Simulation summary

- low quartz (SiO2), Fe_i center, charge +1, spin 3/2, about C2 symmetry, nucleus: Si with 4 O at 1.60 to 1.65 Å, 2.94 Å from the atom with the most spin, mean of 2 alike: PBEsol on HSE06 geometries net spin on the atom (in its Voronoi cell) -0.003 electrons
- amorphous InGaZnO4, Ga atom (bonded to 5 O; 2.97 Å from the defect) at interstitial H (charge -1; as a hydroxyl; nearest metals Ga at 2.4 Å, Ga at 2.6 Å, Zn at 2.9 Å, In at 2.9 Å and Zn at 3.0 Å): DFT (r2SCAN) (remark: such values missed their lab check; a learned potential made the glass; it may ionize in a larger cell; metals trap two of the electrons, and in HSE06 such forms are almost never as stable as charge +1; includes a lasting rearrangement of the glass; the sign means little, as η is near 1) quadrupole coupling C_Q of ⁷¹Ga 17.2 MHz, field-gradient asymmetry η 0.98
- Si(CH3)(OH)2–OSi(OH)3 + HF·H3O⁺ (aqueous Si–O cleavage, low-k OSG cluster model), 3 additional explicit water molecules, 1 M preassociated etchant, alternative associative pathway, not the lowest path found: r²SCAN-D4/SMD//B3LYP-D4 (remark: this method missed its lab check) Gibbs energy barrier at 25 °C (largest rise from the reactants or any minimum reached first) 60.0 kJ/mol
- Sc-substituted wurtzite AlN (33.3% cation-site substitution), -2% biaxially strained (0001) film, disorder represented by a single Al32Sc16N48 SQS, concerted polarization flip through the flat-layered hexagonal structure: DFT (r2SCAN) (remark: not checked against measurements) switching barrier 389.2 meV per formula unit, energy of the reversed state relative to the start, with the dopants left in place 1.4 meV per formula unit
- gaseous Ti(C2H5)F3: ωB97X-D3(BJ) dipole moment 2.00 D
- beta-Si3N4, Au_Si center, charge -2, spin 1/2, about C1 symmetry, nucleus: N with 3 Si at 1.72 to 1.75 Å, 4.65 Å from the atom with the most spin: hybrid DFT (HSE06) net p spin on the atom (in its PAW sphere) 0.014 electrons
- NiAl (Pm-3m, no. 221), unsupported 1.07-nm-thick nanosheet with (111) faces, made, 13-atomic-layer slab, Al termination on both surfaces, ordered H overlayer adsorbed on the upper one at a coverage of 7.1 atoms/nm², 300 K, current ∥ [1-21]: RPBE on rescaled r²SCAN geometries (remark: not checked against measurements) ballistic conductance per width 10.6 G₀/nm, ballistic conductance per cross-sectional area 0.751 ×10¹⁵ S/m², ratio to the bulk's ballistic conductance per area 0.740, ratio to the bulk's conductivity (at the same constant relaxation time) 0.529, ratio to the clean film's ballistic conductance (along the same crystal direction) 1.07
- H3O⁺-promoted acid hydrolysis of the Si–O bond of the Si(OH)3–OB(OH)2 cluster in water (model of borosilicate glass), 1 M etchant, 3 more waters treated explicitly, associative channel: r²SCAN-D4/SMD//B3LYP-D4 (remark: this method missed its lab check; probably too high, as the hydronium must stay beside the bond) Gibbs energy barrier at 25 °C (largest rise from the reactants or any minimum reached first) 76.7 kJ/mol, log10 of the Eyring rate per bond in s⁻¹ (25 °C, 1 mol/L of etchant) -0.6
- gas-phase dissociative ionization e⁻ + TeCl(NMe2) → Te(NMe2)⁺ + Cl + 2 e⁻: B2GP-PLYP-D3(BJ)//ωB97X-D3(BJ) (remark: not checked against measurements) thermochemical threshold energy at 0 K 10.08 eV
- gas-phase reaction BCl2(NEtMe) → BHCl2 + MeN=CHMe: PBE0-D3(BJ) magnitude of the transition state's imaginary frequency 448 cm-1, C-H distance in the transition state (breaking bond) 1.769 Å, B-N distance in the transition state (breaking bond) 1.587 Å, B-H distance in the transition state (forming bond) 1.270 Å
- the aqueous cleavage of the Si-F bond of Si(OSiH3)3-F (a cluster model of fluorinated SiO2) by water (helped by NH4⁺), 3 further explicit waters, etchant at 1 mol/L, associative path: r²SCAN-D4/SMD//B3LYP-D4 (remark: this method missed its lab check) Gibbs energy barrier at 25 °C (largest rise from the reactants or any minimum reached first) 73.9 kJ/mol, log10 of the Eyring rate per bond in s⁻¹ (25 °C, 1 mol/L of etchant) -0.2
- gaseous CHClBr⁺, singlet, cation of: bromochloromethyl radical: ωB97X-D3(BJ) Hirshfeld charge on the C atom 0.15 e, Hirshfeld charge on the H atom 0.14 e, Hirshfeld charge on the Cl atom 0.32 e, Hirshfeld charge on the Br atom 0.39 e